First-principles data

KNaEuNbO$_5$ (space group #129) / DFT (r2SCAN) / calculated band gap E$_g$: 0.70 eV